Simulation summary

When In on Hf's site next to a vacancy of O in monoclinic HfO2 (P21/c) (on the O site with 3 Hf neighbours at a mean 2.08 Å, net spin 1 μB at charge 0 and 0 μB at charge -1) is calculated with DFT (r2SCAN) (remark: one charge is never the lowest (negative U); such energies were too low in their lab check), the vertical optical emission energy, conduction band to defect, charge 0 before capture is 0.64 eV and the vertical defect-to-conduction-band transition energy, initial charge -1 is 3.42 eV.
We ran hybrid DFT (HSE06) on an antimony dopant on a silicon site (Sb$_{\mathrm{Si}}$) in low quartz (SiO$_{2}$) (net spin 1 μB at charge 0 and 0 μB at charge -1, in a metastable form at charge 0) (remark: such energies were too low in their lab check) and found that its vertical optical emission energy, conduction band to defect, charge 0 before capture is 2.13 eV, its vertical defect-to-conduction-band transition energy, initial charge -1 is 5.08 eV, its vertical emission energy for recombination of a valence band hole with the defect in charge state -1 is 2.74 eV and its vertical hole photoionization energy of the defect in charge state 0 is 5.69 eV.
When a silver dopant on a gallium site (Ag$_{\mathrm{Ga}}$) in monoclinic Ga$_{2}$O$_{3}$ (on the Ga site with 6 O neighbours at a mean 2.00 Å, net spin 1 μB at charge -1 and 0 μB at charge -2) is calculated with HISS (remark: the host also self-traps holes; such values missed their lab check), the vertical emission energy for recombination of a valence band hole with the defect in charge state -2 is 2.62 eV.
We ran DFT (r2SCAN) on a manganese dopant on a silicon site (Mn$_{\mathrm{Si}}$) in zinc-blende SiGe (an ordered alloy, net spin 4 μB at charge -1 and 5 μB at charge -2) (remark: such energies were too low in their lab check) and found that its vertical optical emission energy, conduction band to defect, charge -1 before capture is 0.07 eV, its vertical defect-to-conduction-band transition energy, initial charge -2 is 0.20 eV, its vertical emission energy for recombination of a valence band hole with the defect in charge state -2 is 0.57 eV and its vertical hole photoionization energy of the defect in charge state -1 is 0.70 eV.
When a chromium dopant on a silicon site (Cr$_{\mathrm{Si}}$) in beta-Si$_{3}$N$_{4}$ (P6$_{3}$/m, no. 176) (net spin 1 μB at charge +1 and 2 μB at charge 0) is calculated with DFT (r2SCAN) (remark: such energies were too low in their lab check), the vertical optical emission energy, conduction band to defect, charge +1 before capture is 4.02 eV and the vertical hole photoionization energy of the defect in charge state +1 is 0.97 eV.
We ran hybrid DFT (HSE06) on a cobalt dopant on a zirconium site (Co$_{\mathrm{Zr}}$) in baddeleyite (ZrO$_{2}$) (net spin 4 μB at charge +1 and 5 μB at charge 0) (remark: the same atoms are lower as another defect; the spin is unsure; such energies were too low in their lab check) and found that its vertical optical emission energy, conduction band to defect, charge +1 before capture is 3.58 eV.
When a boron dopant on a silicon site (B$_{\mathrm{Si}}$) in 4H-SiC (P6$_{3}$mc, no. 186) (on the hexagonal site of Si, net spin 1 μB at charge 0 and 0 μB at charge -1) is calculated with DD-r2SCAN (remark: such values missed their lab check), the vertical optical emission energy, conduction band to defect, charge 0 before capture is 1.76 eV and the vertical hole photoionization energy of the defect in charge state 0 is 1.74 eV.
We ran hybrid DFT (HSE06) on a rhenium dopant on a gallium site (Re$_{\mathrm{Ga}}$) in GaN (net spin 2 μB at charge +2 and 1 μB at charge +1) (remark: such energies were too low in their lab check) and found that its vertical optical emission energy, conduction band to defect, charge +2 before capture is 0.64 eV, its vertical defect-to-conduction-band transition energy, initial charge +1 is 1.77 eV, its vertical emission energy for recombination of a valence band hole with the defect in charge state +1 is 1.44 eV and its vertical hole photoionization energy of the defect in charge state +2 is 2.57 eV.